{"formula": "Y2AgO2", "sg": "I4/mmm", "xc": "r2SCAN", "volume per atom [Å³ per atom]": 18}
{"formula": "Ca5Bi3H", "sg": "P63/mcm", "xc": "r2SCAN+rVV10", "volume per atom [Å³ per atom]": 28}
{"formula": "SrCa2", "sg": "P-3m1", "xc": "r2SCAN", "volume per atom [Å³ per atom]": 47}
{"formula": "ScZrSi", "sg": "P4/nmm", "xc": "r2SCAN", "volume per atom [Å³ per atom]": 20}
{"formula": "Eu5Rh2", "sg": "C2/c", "xc": "r2SCAN", "volume per atom [Å³ per atom]": 29}
{"formula": "CsPuF4", "sg": "Pnma", "xc": "r2SCAN+U", "volume per atom [Å³ per atom]": 18}
{"formula": "K3CaMg2H9", "sg": "P-3m1", "xc": "r2SCAN", "volume per atom [Å³ per atom]": 14}
{"formula": "Mg3Ir2Cu", "sg": "Cmmm", "xc": "r2SCAN", "volume per atom [Å³ per atom]": 15}